With HSE06, we obtain for Cs₃RbV₂O₇ in C2/m, #12 a calculated band gap of 5.18 eV. With HSE06, we obtain for bismuth zinc titanate (Bi₂ZnTiO₆) in Amm2, #38 a calculated band gap of 3.89 eV.